Calculated properties

vitreous TiSi2O6, one Ne atom, lowest-energy solute site in one amorphous cell, centred 3.02 Å from the nearest atom of the solute-free host, minimum solute–host separation r(Ne–O) = 3.02 Å
functional: PBE0-D3(BJ) on r²SCAN+rVV10 geometries
remark: not checked against measurements; a learned potential made the glass
solution energy (from the free gas, negative if bound): -0.09 eV

NbN (P-6m2), Cd on Nb's site
functional: r²SCAN
remark: not checked against measurements; a structure wasn't relaxed in its final electronic state
solution energy (against bulk Cd and bulk Nb): 5.28 eV

vitreous GeSe2, one Xe atom, lowest-energy solute site in one amorphous cell, centred 3.31 Å from the nearest atom of the solute-free host, minimum solute–host separation r(Xe–Se) = 3.61 Å
functional: r²SCAN on r²SCAN+rVV10 geometries
remark: not checked against measurements; a learned potential made the glass
solution energy (from the free gas, negative if bound): 0.28 eV

RhSi (Pnma), S trapped at a vacancy of Si, S with 6 Rh and 2 Si neighbors, including Si vacancy formation, chemical potentials from gaseous S2 for S and the pure element for Si
functional: r²SCAN+rVV10 on rescaled r²SCAN geometries
remark: not checked against measurements
solution energy (without zero-point energy): 0.58 eV
solution energy (with zero-point energy from r2SCAN): 0.61 eV

ScAl (Pm-3m), Os replacing Sc, rich limits from the elemental reference phases or the onset of spontaneous vacancy formation, neglecting secondary compound phases
functional: RPBE on r²SCAN geometries
remark: not checked against measurements
solution energy (Sc-rich, Os from bulk Os): 0.96 eV
solution energy (Al-rich, Os from bulk Os): 0.10 eV

an extra W atom in amorphous HfAl2O5, charge +2, Fermi level at mid-gap, mean over cells' lowest sites
functional: PBEsol on r²SCAN geometries
remark: not checked against measurements; a learned potential made the glass
solution energy (against bulk W): 3.20 eV
solution energy (against a free W atom): -5.95 eV

IrSi (Pnma), Ru interstitial defect
functional: PBEsol on r²SCAN geometries
remark: not checked against measurements
solution energy (against bulk Ru): 2.34 eV

ZrB2 (P6/mmm), Ir on Zr's site, rich limits set by the pure elements or spontaneous vacancies, ignoring other compounds
functional: RPBE on r²SCAN geometries
remark: not checked against measurements; may not be converged with the cell's size
solution energy (Zr-rich, Ir from bulk Ir): 5.14 eV
solution energy (B-rich, Ir from bulk Ir): 2.15 eV